| Formula | Case | Functional | Remark | O 1s core-level shift (CLS) from the mean O binding energy in the pristine film [eV] |
|---|---|---|---|---|
| non-crystalline In-Zn oxide of metal composition In:Zn = 1:2 | O atom (neighbours Zn at 1.98 Å (which has 4 O), Zn at 2.09 Å (4 O), In at 2.10 Å (4 O), Zn at 2.13 Å (3 O); 2.38 Å from the defect) at an O vacancy with one H 2.5 Å away (charge -1; as H on metal; the missing O was bonded to 1 In and 3 Zn; the metals nearest to the vacant site are In at 1.6 Å, Zn at 1.8 Å, Zn at 1.8 Å, Zn at 2.1 Å and In at 3.4 Å) | LAK ΔSCF on r²SCAN geometries | not checked against measurements; a learned potential made the glass; it may ionize in a larger cell; metals trap two of the electrons, and in HSE06 such forms are almost never as stable as charge +1; without the cell's charged background, about 0.2 eV higher per unit of positive charge | 0.02 |